Simulation summary

According to r²SCAN-D4//ωB97X-D3(BJ), the gas-phase dissociative electron attachment e⁻ + GaH2(OMe) → GaH(OMe)⁻ + H (remark: not checked against measurements) has a thermochemical reaction threshold ΔE(0 K) of 1.82 eV.

At the B2GP-PLYP-D3(BJ)//ωB97X-D3(BJ) level, the GeH3 + I⁻ channel of DEA to gaseous GeH3I (remark: not checked against measurements) shows a thermochemical reaction threshold ΔE(0 K) of -0.06 eV.

At the B2GP-PLYP-D3(BJ)//ωB97X-D3(BJ) level, electron-impact ion-pair formation from gas-phase AsHF giving AsH⁺ and F⁻ (remark: not checked against measurements) shows a thermochemical reaction threshold ΔE(0 K) of 10.32 eV.

According to r²SCAN-D4//ωB97X-D3(BJ), the gas-phase dissociative ionization e⁻ + Te(tBu) → Te⁺ + tBu + 2 e⁻ (remark: not checked against measurements) has a thermochemical reaction threshold ΔE(0 K) of 10.83 eV.

At the r²SCAN-D4//ωB97X-D3(BJ) level, the gas-phase ion-pair formation e⁻ + GeMeI → GeI⁺ + CH3⁻ + e⁻ (remark: not checked against measurements) shows a thermochemical reaction threshold ΔE(0 K) of 9.84 eV.

According to r²SCAN-D4//ωB97X-D3(BJ), the gas-phase reaction e + Rh(SiH3)(CO)3 → CO⁺ + Rh(SiH3)(CO)2 + 2e (remark: not checked against measurements) has a thermochemical reaction threshold ΔE(0 K) of 15.36 eV.

At the PBE0-D3(BJ)//ωB97X-D3(BJ) level, the gas-phase dissociative ionization e⁻ + V(O)Me2 → V(O)Me + CH3⁺ + 2 e⁻ (remark: not checked against measurements) shows a thermochemical reaction threshold ΔE(0 K) of 12.42 eV.

At the PBE0-D3(BJ)//ωB97X-D3(BJ) level, dissociative ionization of gaseous Al(SiH3)2 to Al(SiH3)⁺ + SiH3 + 2e⁻ by electron impact (remark: not checked against measurements) shows a thermochemical reaction threshold ΔE(0 K) of 9.11 eV.

At the r²SCAN-D4//ωB97X-D3(BJ) level, the gas-phase dissociative electron attachment e⁻ + AsF3 → AsF2⁻ + F (remark: not checked against measurements) shows a thermochemical reaction threshold ΔE(0 K) of 3.94 eV.

At the B2GP-PLYP-D3(BJ)//ωB97X-D3(BJ) level, dissociative electron ionisation of an isolated SnH2Cl2 molecule into SnH2Cl⁺, atomic chlorine and 2 outgoing electrons (remark: not checked against measurements) shows a thermochemical reaction threshold ΔE(0 K) of 11.67 eV.

At the PBE0-D3(BJ)//ωB97X-D3(BJ) level, the gas-phase ion-pair formation e⁻ + AlCl2(NEt2) → AlCl2⁻ + NEt2⁺ (rearranged) + e⁻ (remark: not checked against measurements) shows a thermochemical reaction threshold ΔE(0 K) of 6.68 eV.

According to PBE0-D3(BJ)//ωB97X-D3(BJ), the gas-phase dissociative electron attachment e⁻ + Pd(CO)4 → Pd(CO)3⁻ + CO (remark: not checked against measurements) has a thermochemical reaction threshold ΔE(0 K) of -0.49 eV.